HSE06 predicts that LiRuGa2 (Fm-3m) (remark: not checked against measurements) has a spin-summed Fermi surface area of 35.1 Å⁻², a Fermi velocity averaged over the Fermi surface of 9.29 ×10⁵ m/s and a N(EF) of 0.337 states/(eV atom).

r²SCAN predicts that L12 ScRh3 (remark: not checked against measurements) has a spin-summed Fermi surface area of 40.9 Å⁻², a Fermi velocity averaged over the Fermi surface of 5.47 ×10⁵ m/s and a N(EF) of 0.900 states/(eV atom).

PBEsol gives L12-ordered CuAu3 (remark: not checked against measurements) a spin-summed Fermi surface area of 28.0 Å⁻², a Fermi velocity averaged over the Fermi surface of 10.7 ×10⁵ m/s and a N(EF) of 0.301 states/(eV atom).

LAK predicts that Cu3Au-type HfIr3 (remark: not checked against measurements) has a spin-summed Fermi surface area of 34.5 Å⁻², a Fermi velocity averaged over the Fermi surface of 6.25 ×10⁵ m/s and a N(EF) of 0.629 states/(eV atom).

TASK predicts that Cu (remark: not checked against measurements) has a spin-summed Fermi surface area of 46.5 Å⁻², a Fermi velocity averaged over the Fermi surface of 12.2 ×10⁵ m/s and a N(EF) of 0.268 states/(eV atom).

PBEsol predicts that MgNiGe (Pnma) (remark: not checked against measurements) has a spin-summed Fermi surface area of 21.7 Å⁻², a Fermi velocity averaged over the Fermi surface of 6.00 ×10⁵ m/s and a N(EF) of 0.384 states/(eV atom).

LAK gives Ni2Ga3 (P-3m1) (remark: not checked against measurements) a spin-summed Fermi surface area of 21.8 Å⁻², a Fermi velocity averaged over the Fermi surface of 8.48 ×10⁵ m/s and a N(EF) of 0.243 states/(eV atom).

LAK predicts that W2CoB2 (Immm) (remark: not checked against measurements) has a spin-summed Fermi surface area of 29.4 Å⁻², a Fermi velocity averaged over the Fermi surface of 4.36 ×10⁵ m/s and a N(EF) of 0.484 states/(eV atom).

PBEsol gives Pd2In3 (P-3m1) (remark: not checked against measurements) a spin-summed Fermi surface area of 21.0 Å⁻², a Fermi velocity averaged over the Fermi surface of 9.59 ×10⁵ m/s and a N(EF) of 0.283 states/(eV atom).

HSE06 gives γ-TiCu (P4/nmm) (remark: not checked against measurements) a spin-summed Fermi surface area of 24.4 Å⁻², a Fermi velocity averaged over the Fermi surface of 5.36 ×10⁵ m/s and a N(EF) of 0.423 states/(eV atom).

r2SCAN + SOC gives LuNiC2 (Amm2) (remark: not checked against measurements; the lattice has imaginary phonons at 295 K in one or more functionals) a spin-summed Fermi surface area of 14.5 Å⁻², a Fermi velocity averaged over the Fermi surface of 4.95 ×10⁵ m/s and a N(EF) of 0.221 states/(eV atom).

PBEsol gives LuCd2 (P6/mmm) (remark: not checked against measurements; the lattice has imaginary phonons at 295 K in one or more functionals) a spin-summed Fermi surface area of 29.2 Å⁻², a Fermi velocity averaged over the Fermi surface of 7.55 ×10⁵ m/s and a N(EF) of 0.580 states/(eV atom).